Computed values

Formula, Symmetry, Case, Theory, "Near-Fermi-level density of states (DOS, window half-width ≈ 0.2 eV) [states/eV per atom]", E(ε) − E(0) [meV per atom], Average of the two in-plane principal stresses (tension taken as positive) [GPa]
Cd2Co2La4Zn, Pm, -1.5% biaxial strain in the (001) plane, r2SCAN meta-GGA, 0.771, 2.675, -1.018